Computed values

crystal  symmetry  functional  Ga-projected ⟨ωph⟩ [cm-1]  Ta-projected ⟨ωph⟩ [cm-1]  O-projected ⟨ωph⟩ [cm-1]
TaGaO₄  #33  DFT-r2SCAN  222  176  475